We ran DFT (LDA) on rhombohedral ordered Mg0.5Cd0.5O [R-3m, rhombohedral] and found that its calculated Eg (direct) is 1.989 eV. We ran DFT-HSE06 on Cd4Hg2S3TeSe2 [Cm] (-3.6% biaxial strain in the (001) plane) and found that its calculated electronic band gap is 0.55 eV. We ran DFT-PBEsol on trigonal BaScCu2Si2 [P-3m1, trigonal] and found that its formation energy per atom is -0.55 eV per atom. We ran PET-OMat-S (machine-learned potential) on orthorhombic Ag2ZnSiS2Se2 [Fmm2, orthorhombic] and found that its cell volume per atom is 23.1 A^3/atom. When monoclinic RbAg2AuS2 [C2/m, monoclinic] is calculated with DFT-HSE06, the calculated electronic band gap is 2.75 eV. When HIrSSe [R3m] is calculated with MACE-MPA-0 (machine-learned potential), the C44 is 5.01 GPa and the isotropic Poisson ratio (VRH) is 0.323. When cubic VCoSi [F-43m, cubic] is calculated with EV93, the CBM effective mass is 0.37 m_e. We ran DFT-PBEsol on hexagonal V4AuC2P [P-6m2, hexagonal] (remark: without LO-TO splitting) and found that its maximum zone-center phonon frequency (no LO-TO splitting) is 691 cm^-1.